Computed values

Nb₅TcGe₄ (P4/m) was studied in DFT (r2SCAN), where its calculated band gap equals 0.0 eV. VW₆O₁₂ (R3) (double counting: following, kelvin: 600) was studied in r²SCAN+DMFT at 600 K, where its magnetic ions' share of the states at the poorer edge of the gap by DMFT, taken as 0 if there is no gap or a wide band sets it equals 3 %. HfTi₃Ir₄Sn₄ (P4̄3m) was studied in DFT (r2SCAN), where its volume equals 20 Å³/atom. Tl₂Ca₂Pb₂Mg₃Ge₄S₁₆ (I4̄2d) was studied in Boltzmann equation in r²SCAN, where its share of the lattice thermal conductivity that is tunnelling between modes in r2SCAN at 300 K equals 58 %, its ratio of the best direction's lattice thermal conductivity to the worst's at 300 K by the Boltzmann equation in r2SCAN equals 1.18, its lattice thermal conductivity in its worst direction at 300 K by the Boltzmann equation in r2SCAN equals 0.43 W/(m K), its mean width of the phonons, as a share of their frequency, in r2SCAN at 300 K equals 4.7 % and its mean lattice thermal conductivity at 300 K by the Boltzmann equation in r2SCAN equals 0.49 W/(m K). Within r²SCAN+rVV10, Pb₇Sb₂F₂₀ (C2/m) is found to have a volume of 16 Å³/atom. SrHfZr₂N₄ (R3̄m) was studied in DFT (r2SCAN), where its volume equals 13 Å³/atom. a Ti₃W₄C₇(101̄4) slab (R3̄m) was studied in DFT (r2SCAN), where its surface energy equals 3.2 J/m2. Within r²SCAN+U, CsFeF₆ (R3̄) (remark: the magnetic order is undecided) is found to have a largest atomic moment of 2.51 μB, a magnetisation of 0.00 T and a lead of parallel spins over the best other order of 0.0 meV per magnetic atom. Within DFT (r2SCAN), Nb₃Re (Pm3̄n) is found to have a formation energy of -0.2 eV/atom. Within r²SCAN+rVV10, DyInI₃Br (P2₁/c) is found to have a density of 5.03 g/cm³. Na₂Pt₃Sb₂O₁₂ (P1̄) was studied in hybrid DFT (HSE06), where its calculated band gap equals 2.1 eV. Within r²SCAN+rVV10, Mg₃Si(BO₃)₂(CO₃)₂ (C2) is found to have a density of 3.13 g/cm³, an energy above competing phases of 135 meV/atom and a cohesive energy of 6.06 eV/atom.